compound, symmetry, case, functional, remark, result
TiCoNi₂Al₂, "Cmmm, #65", -, PET-OMat-S (machine-learned potential), without LO-TO splitting, highest phonon wavenumber at q = 0 (without LO–TO splitting) 330 1/cm
MoNiCu₂, "P4mm, #99", "(1 1 0) surface plane, 9.1 Å film", DFT-r2SCAN, -, "near-Fermi-level density of states (DOS, window half-width ≈ 0.2 eV) 0.758 states/eV per atom"
SnTiS₂Se₂, "P-1, #2", -, rev-vdW-DF2, -, "near-Fermi-level density of states (DOS, window half-width ≈ 0.4 eV) 0.298 states/eV per atom"
SnSi₃CGe₃, "Pmm2, #25", "neutral Ge-site vacancy (VGe) (next to 2 Si and 2 Sn), 32-atom cell, from the pure elements", DFT-r2SCAN, -, E_f 0.51 eV